Simulation summary

compound; system; method; remark; result
α-cristobalite SiO2(101) with 4.9 Q3 silanols (single Si-OH) per nm²; reaction OH* + aniline → NHPh* + H2O (surface group's replacement), 1.63 nm² cell; HSE06-D3(BJ)//r2SCAN+rVV10; not checked against measurements; "activation barrier (largest rise from a minimum to a saddle) 1.79 eV; reverse barrier (largest rise from a minimum to a saddle) 1.11 eV"
a-InGaZnO (In:Ga:Zn = 2:1:1); "In atom (neighbours O at 2.02, 2.08, 2.20 and 2.24 Å; H at 2.28 Å; nearest metal In at 3.03 Å; 2.13 Å from the defect) at an O vacancy holding one H (charge 0; as H on metal; the missing O was bonded to 3 In and 1 Zn; nearest metals In at 2.0 Å, In at 2.1 Å, In at 2.4 Å, Zn at 2.5 Å and Zn at 3.5 Å)"; r²SCAN; "not checked against measurements; a learned potential made the glass; it may ionize in a larger cell; this method's Ga and In couplings were 30 to 70% too small in two measured radicals; the isotropic part lacks core polarization; this form is never the stable one in HSE06"; "isotropic ¹¹⁵In hyperfine coupling 967 MHz; principal ¹¹⁵In hyperfine value (smallest in size) 929 MHz; principal ¹¹⁵In hyperfine value (middle in size) 937 MHz; principal ¹¹⁵In hyperfine value (largest in size) 1035 MHz"